Calculated properties

With GGA-PBEsol, we obtain for the band of the symmetric N-H stretch of NH2 bonded to Mo (one mode per cell) at the reacting site after the step O-MoCl4* + NH3 → O-MoCl3(NH2)* + HCl (earlier: MoCl5 binds at O-H and loses Cl as HCl) on α-cristobalite SiO$_2$(101) slab bearing 4.9 single silanols (≡Si-OH) per square nanometer of surface (computational cell 1.6 nm² in area) (remark: the product may have lower forms) an average interatomic distance in the bonds that stretch of 1.026 Å. With GGA-PBEsol, we obtain for the band of the Si-H stretch of SiH bonded to three Si (one mode per cell) at the reacting site after the step SiH4(g) → SiH3* + H* (at the two atoms of one dimer (bare Si and bare Si)) on clean Si(001)-2×1 (2.4 nm² cell) (remark: the product may have lower forms) an average interatomic distance in the bonds that stretch of 1.508 Å.